r²SCAN run on LiGaI4 (#14) finished: high-frequency dielectric constant ε_∞ (r2SCAN) = 4.03